DFT results

r2SCAN meta-GGA run on Zr3O (R32), r2SCAN structure finished: Sharvin conductance per unit area through the (0001) plane = 0.232 ×10¹⁵ S/m², Sharvin conductance per unit area through the (101̄0) plane = 0.140 ×10¹⁵ S/m², Sharvin conductance per unit area through the (112̄0) plane = 0.140 ×10¹⁵ S/m², Sharvin conductance per unit area through the (101̄1) plane = 0.144 ×10¹⁵ S/m²
r2SCAN+rVV10//rev-vdW-DF2 run on the reaction Al(Me-amd)(C2H5)* → Al(C2H5)* + Me-amd* on Al/Rh-terminated RhAl(110), Me-amd: N,N'-dimethylacetamidinate (remark: this method puts whole depositions too far uphill) finished: surface reaction energy ΔE, each adsorbate in its own cell = 0.10 eV
HISS run on an O vacancy holding two H in amorphous InGaZnO4 (cooled at 3 K/ps), mean over sites (remark: a learned potential made the glass; not checked against measurements; in r2SCAN it would probably ionise first at some sites) finished: lowest barrier for a single H hop between metal atoms, charge state 0 = 0.90 eV, lowest single-step barrier from two metal-bound H atoms to one metal-bound H and a hydroxyl in charge state 0 = 1.55 eV, lowest one-step barrier height ΔE‡ for converting a pair of M–H species to H₂ (q = 0) = 1.45 eV
ωB97M-V//r2SCAN+rVV10 run on α-cristobalite SiO₂(101) terminated by 4.9 non-geminal single silanol groups per nm², reaction O-H* + MoOCl4 → O-MoOCl3* + HCl (first ligand exchange), 1.63 nm² cell (remark: not checked against measurements) finished: adsorption energy prior to reaction, negative for binding = -0.97 eV, net reaction energy including product desorption, from separated reactants to separated products = -0.17 eV, best-site reaction energy including product desorption, from separated reactants to separated products (best of the sites found) = -0.44 eV, E(adsorbed products) − E(separated reactants), before desorption = -0.80 eV, E_des of the gaseous product = 0.62 eV
r2SCAN+rVV10//rev-vdW-DF2 run on surface step SiHOC(CH₃)(CHC(CH₃)(O))* → SiOC(CH₃)(CHC(CH₃)(O))* + H* on the Ru(0001) surface (remark: not checked against measurements) finished: surface reaction energy ΔE, each adsorbate in its own cell = -0.18 eV
r2SCAN on r2SCAN+rVV10 geometries run on free-standing (100) slab of tetragonal (P42/nmc) ZrO₂ with 8 cation layers, indexed on a 3.6 × 3.6 × 5.2 Å cell, with 3 × (O added as a peroxide) on each face per 37 Å² cell (remark: not checked against measurements; it may have no barrier to the lower form; only metastable) finished: E_surf (mean of both faces, relative to the crystal and free O2 at 0 K) = 2.2 J/m2, total energy referenced to the bulk monoclinic (P21/c) crystal and isolated O₂ molecules at T = 0 K = 730.2 meV per cation, absolute vacuum-level difference between the two surfaces = 0.00 eV
binary-encounter-Bethe (BEB) theory on Hartree-Fock orbitals with an ωB97M-V threshold run on gaseous FNO, name: nitrosyl fluoride (remark: not checked against measurements) finished: total electron ionization cross section at 200 eV = 3.34 Å², total electron ionization cross section at 500 eV = 2.22 Å², total electron ionization cross section at 1000 eV = 1.42 Å²
PBEsol (partly with r2SCAN force constants) + T-matrix and Boltzmann transport run on zinc-blende AlAs (F4̄3m, cubic), Sn on the As site (SnAs), charge -1, no free-carrier scattering, 1e20 defects/cm³ (remark: the same calculation in r2SCAN missed its lab check on dopants that give free carriers; the defect's scattering is probably a little low) finished: average inverse relaxation time for phonon-defect scattering at 0.5 THz (force-constant change ΔK only) = 0.010 ns⁻¹, average inverse relaxation time for phonon-defect scattering at 1 THz (force-constant change ΔK only) = 0.19 ns⁻¹, average inverse relaxation time for phonon-defect scattering at 1.5 THz (force-constant change ΔK only) = 1.5 ns⁻¹, average inverse relaxation time for phonon-defect scattering at 2 THz (force-constant change ΔK only) = 24 ns⁻¹, average inverse relaxation time for phonon-defect scattering at 3 THz (force-constant change ΔK only) = 50 ns⁻¹, average inverse relaxation time for phonon-defect scattering at 4 THz (force-constant change ΔK only) = 43 ns⁻¹
r2SCAN+rVV10 on r2SCAN geometries run on Cl/TiN(100) at a coverage of 5.6 atoms/nm² on the initially bare surface, recoil ejection of Cl from the surface, kick along the outward normal to the Cl atom, which has 1 Cl-Ti bond to the surface and is outermost, 0.71 nm² cell at 0 K (remark: not checked against measurements) finished: vertical dissociation energy for removing a neutral chlorine atom at fixed geometry = 4.40 eV
r2SCAN+rVV10 run on atomic F adsorbed on Si0.5Ge0.5(100)-(2×1), with one Cl on each dimer atom, coverage 0.82 per nm² (remark: one random arrangement of the alloy; a bond of the surface opens) finished: Bader charge on the adsorbate (net, positive for electron loss) = -0.89 e, adsorption-induced vacuum level shift = -0.04 eV, absolute Hirshfeld spin moment of the adsorbate = 0.00 Bohr magnetons
rev-vdW-DF2 run on decomposition of surface-bound SiH₃N(CH₃)₂ to surface-bound SiH₂N(CH₃)₂ and hydrogen adatom on Mo(110) (remark: it probably has a faster way to split) finished: dTS(Si-H), breaking bond = 1.95 angstrom, imaginary frequency of the transition state (magnitude, rigid slab) = 423 cm^-1, net charge on the adsorbate at the saddle point (Bader partitioning) = -0.65 e, E_ZPE(TS) − E_ZPE(IS) = -0.05 eV
r2SCAN+rVV10 run on isolated Rh adatom at an Ta-alloyed B-type step edge on Rh(111) (Ta in alternate edge sites) (remark: the slab's magnetism may be an artefact; the added element's arrangement is assumed) finished: energy at the lower step edge relative to the terrace = -1.236 eV
DD-RSH-CAM run on tetragonal BaTiO₃, interstitial Cu (Cuᵢ) (remark: the perfect host is probably unstable at 0 K) finished: distance between Cu and its nearest neighbor O in the +3 charge state = 1.80 angstrom, distance between Cu and its nearest neighbor O in the +2 charge state = 1.91 angstrom, distance between Cu and its nearest neighbor O in the +1 charge state = 2.04 angstrom
PBEsol on r2SCAN+rVV10 geometries run on La in place of Hf paired with a vacancy of O at the 180° domain wall on (110) in polar orthorhombic (Pca21) HfO2, with the tetragonal pattern reversed and the polar layers in register, charge +1, defect at (0, 0, 0) and (0.25, -0.25, 0.25) of the non-polar parent's cell, 3-fold O site, one defect per 73 Å² of wall, wall moving with oxygen crossing the cation plane (remark: not checked against measurements; the wall slides freely from some places; depends on the cell's width; uncorrected for its images' field, which can attract the wall) finished: largest overall uphill energy for the domain wall to get past the defect, easier of the two directions = 1.319 eV, overall barrier to wall passage through the defect, higher-barrier direction = 1.319 eV
HSE06 hybrid DFT run on ordered Hf₀.₅Zr₀.₅O₂ (Pc, monoclinic), vacancy-H pair (V_O–Hᵢ), an ordered alloy, in its lowest form at each charge (remark: the supercell may bias an open shell's anisotropy; not checked against measurements) finished: strain derivative of the defect formation energy, dE_f/dε, for biaxial tension in the (001) plane, q = -2, EF at the VBM = 70 meV/%, strain derivative of the defect formation energy under uniaxial tension along [100], charge state -2, Fermi level at the VBM = 53 meV/%
r2SCAN+rVV10 run on coherent epitaxial Zn film on Mo(110), 3 monolayers finished: surface work function = 4.58 eV, d_min(first layer–Mo_sub) = 2.69 angstrom, first-layer Bader charge per atom = -0.07 e, surface-layer spin moment per atom, magnitude, from Hirshfeld analysis = 0.00 Bohr magnetons
LAK on r2SCAN geometries run on Ga-Zn-O in the amorphous phase (Ga:Zn at. ratio 5:1), Ga atom (neighbours O at 1.82, 1.87 and 1.89 Å; nearest metal Ga at 2.83 Å; 1.71 Å from the defect) with the most spin in its sphere at an O vacancy (charge +1; the missing O was bonded to 3 Ga and 1 Zn; nearest metals Ga at 1.7 Å, Ga at 2.1 Å, Ga at 2.1 Å, Zn at 2.7 Å and Ga at 3.5 Å) (remark: a learned potential made the glass; this form is never the stable one in HSE06) finished: site-projected s spin magnetisation (PAW sphere) = 0.083 electrons, p spin population ρp inside the atom's PAW sphere = 0.101 electrons, net spin of d character in the atom's projector augmented-wave sphere = 0.012 electrons
harmonic transition-state theory on rev-vdW-DF2 run on Hf(HCl)(NH₂)Cl₃* → Hf(NH₂)Cl₃* + HCl* on Hf/N-terminated HfN(100) (remark: this method missed its lab check on barriers; the program warned about an electronic state; freeing the products takes more than this barrier; a reactant or product has no intact minimum) finished: log10 k_fwd (s⁻¹) at 200 °C = 10.2, log10 k_fwd (s⁻¹) at 300 °C = 10.6, log10 k_fwd (s⁻¹) at 400 °C = 10.8
DD-r2SCAN run on hexagonal La₂O₃ (P3̄m1, trigonal), vacancy-H pair (V_La–Hᵢ), in its lowest form at each charge (remark: the pair may not be bound; not checked against measurements) finished: (-2/-4) level relative to the valence band maximum = 4.60 eV, pressure coefficient of ε(-2/-4) − EV = 36 meV/GPa, shift per unit pressure of the (-2/-4) trap depth measured from the conduction band edge, EC − ET = -33 meV/GPa
rev-vdW-DF2 run on loss of one H atom from adsorbed CH₃CCH to the Al/Ni-terminated NiAl(110) surface, leaving CH₃CC* and H* finished: dTS(C-H), breaking bond = 1.58 angstrom, imaginary frequency of the transition state (magnitude, rigid slab) = 825 cm^-1, net charge on the adsorbate at the saddle point (Bader partitioning) = -1.02 e, E_ZPE(TS) − E_ZPE(IS) = -0.17 eV
HSE06 hybrid DFT run on Ni₂AuSn₄ (R3̄m, rhombohedral), r2SCAN structure finished: Sharvin conductance per unit area through the (0001) plane = 0.435 ×10¹⁵ S/m², Sharvin conductance per unit area through the (101̄0) plane = 0.688 ×10¹⁵ S/m², Sharvin conductance per unit area through the (112̄0) plane = 0.664 ×10¹⁵ S/m², Sharvin conductance per unit area through the (101̄1) plane = 0.686 ×10¹⁵ S/m²
r2SCAN meta-GGA run on W₂C (P3̄1m, trigonal), vacancy-mediated Si diffusion, on W's site, paired with a vacancy of W (remark: not checked against measurements) finished: solute–vacancy binding energy (positive = attractive) = 1.11 eV
r2SCAN meta-GGA run on Hf (P6₃/mmc, hexagonal), Ru hopping between interstitial positions (remark: not checked against measurements; a lower path may be missing; activation energies built on it missed their lab check) finished: migration energy along [001] = 0.24 eV, migration barrier in all three dimensions = 0.32 eV
r2SCAN meta-GGA run on InGaZnO₄ in the R3m structure with 11.1% Si occupancy of the Ga positions (dopant density 1.4×10²¹ cm⁻³), crystal with Ga and Zn in separate layers, periodic array of neutral dopants, at the undoped r2SCAN lattice, no spin-orbit coupling (remark: not checked against measurements) finished: ratio of doped to pristine band group velocity at the Fermi level, with supercell folding corrected for = 0.99, unfolded spectral weight at the Fermi level = 98 %, fraction of the band's weight on silicon at the Fermi surface = 0.9 %, projected weight of the undoped band on the atom to be replaced, at the Fermi surface = 1.8 %